Calculated properties

crystal  space group  theory  result
Sc4CuAg  F-43m  DFT (r2SCAN)  plasma frequency 1.28 eV; Fermi velocity vF (rms) 1.06 ×10⁵ m/s; figure of merit ρ0λ 35.5 ×10⁻¹⁶ Ω m²
NbPd6Pt2  C2/m  DFT (r2SCAN)  mean atoms-in-molecules (AIM) basin volume for Nb 11.9 Å3; mean atoms-in-molecules (AIM) basin volume for Pd 15.0 Å3; mean atoms-in-molecules (AIM) basin volume for Pt 17.3 Å3
Mg8IrCu2  C2/m  DFT (r2SCAN)  DOS at EF 0.34 per eV per atom
Sr2MgRh2  Immm  DFT (r2SCAN)  volume-normalised absorption cross-section of a small spherical particle in water over 400–700 nm 19 μm²/μm³; volume-normalised absorption cross-section of a small spherical particle in water over 700–1350 nm 7.6 μm²/μm³